orthorhombic K₃AuO [Cmcm]
functional: r2SCAN
energy of formation: -0.80 eV per atom

hexagonal MnRhP [P-62m]
functional: PBE
energy of formation: -0.59 eV per atom

orthorhombic TlAuO [Cmmm]
functional: rev-vdW-DF2
energy of formation: -0.28 eV per atom

orthorhombic MnTi₂O₅ [Cmcm]
functional: PBE
energy of formation: -2.64 eV per atom